Calculated properties

r2SCAN on HSE06 geometries run on 4H-SiC [P6₃mc], Fᵢ–S_C, 4H polytype, charge 0, spin 1/2, on the hexagonal site of C, about Cs symmetry, nucleus: C with 4 Si at 1.84 to 1.88 Å, 1.84 Å from the atom with the most spin (remark: probably depends on the cell's size; in a test radical the isotropic part was over 25% off the all-electron value) finished: A_iso(¹³C) = 51.9 MHz, ¹³C anisotropic hyperfine parameter b (A∥ = a + 2b) = 0.75 MHz
r2SCAN on HSE06 geometries run on cubic diamond (C), O_C–O_C, charge +1, spin 1/2, about Cs symmetry, nucleus: C with 4 C at 1.49 to 1.55 Å, 1.49 Å from the atom with the most spin (remark: in a test radical the isotropic part was over 25% off the all-electron value) finished: A_iso(¹³C) = -24.3 MHz, ¹³C anisotropic hyperfine parameter b (A∥ = a + 2b) = 0.87 MHz